tetragonal GaAlGe₄Sb₂ (space group I4̄, #82) by SG4 -> volume per atom 25.9 A^3/atom
orthorhombic CuGe₂As₃ (space group Imm2, #44) by PET-OMat-S (machine-learned potential) -> volume per atom 22.9 A^3/atom
monoclinic Al₈GaInAs₈Sb₂ (space group Pm, #6) by PBEsol -> volume per atom 24.6 A^3/atom
orthorhombic ordered Ge₀.₆Si₀.₄ (space group Imm2, #44) by PET-OMat-S (machine-learned potential) -> volume per atom 22.3 A^3/atom